Formula, Symmetry, System, Theory, Remark, Isotropic component of the ⁹¹Zr hyperfine tensor [MHz]
monoclinic ZrO2, P21/c, "Nb on Zr's site next to a vacancy of O, charge -2, spin 1/2, on the O site with 4 Zr at a mean 2.21 Å, about C1 symmetry, nucleus: Zr with 6 O at 2.11 to 2.24 Å, 3.12 Å from the atom with the most spin", PBEsol on HSE06 geometries, hardly checked against measurements for such a metal; the isotropic part is numerically unsure by about 3 MHz; the isotropic part lacks core polarization, -6.01